| crystal | symmetry | case | theory | calculated bandgap energy [eV] |
|---|---|---|---|---|
| B2Al4Sb5As | P3m1, #156 | - | hybrid DFT (HSE06) | 0.41 |
| Cd5S2Se3 | R3m, #160 | biaxially strained by -1% in the (0001) plane | r²SCANh | 1.58 |
| BaSr3O4 | Pm-3m, #221 | biaxially strained by +1% in the (001) plane | optB88-vdW | 2.46 |
| LaMgNi2Ga2 | P-3m1, #164 | pressure: 6 GPa | hybrid DFT (HSE06) | 0.00 |